revPBE predicts that Ga2AlInSb4 (space group Pm) has a calculated E_g of 0.00 eV.
HSE06@PBE gives the (010) face of monoclinic B₄N₃P (space group Cm) (thickness t = 4.1 Å) a calculated E_g of 2.75 eV.
revPBE gives a thin (001)-oriented layer of AuO₂ (about 7 Å thick, with antimony in place of the outermost gold) a calculated E_g of 0.00 eV.
PBE0@PBE gives the (001) surface of KO4Cl (space group Pnma) (11.2 Å film) a calculated E_g of 8.19 eV. When bulk KO4Cl (Pnma) is measured, the band gap is 6.0 eV (approximate value).